interstitial Pb atom in amorphous hydrogenated silicon nitride, a-SiN:H, containing 20 at.% H, 0 charge state, average over supercells
functional: r²SCAN
remark: the glass is a bond-switching model; a saddle is unconfirmed
Bader charge of Pb at the highest-energy point of the migration path: 1.03 e
M$_{tot}$ (migration transition state): 0.0 μ_B
distance between Pb and the closest neighboring atom in the activated state of migration: 2.19 Å
strain energy of the glass at the transition state of migration: 5.92 eV